First-principles data

compound, space group, system, functional, remark, A_iso(⁵⁵Mn) [MHz], A_aniso(⁵⁵Mn) (A∥ = A_iso + 2A_aniso) [MHz]
wurtzite gallium nitride, P6_3mc, "pair made of an In dopant on a Ga site and a Mn dopant on a Ga site (In_Ga–Mn_Ga), charge -1, spin 5/2, about Cs symmetry, nucleus: Mn with 4 N at 2.06 to 2.07 Å, part of the defect and with the most spin", r2SCAN on HSE06 geometries, "transition-metal guests' couplings missed their lab check; the orbital term is left out, and may be large", -73.9, 0.24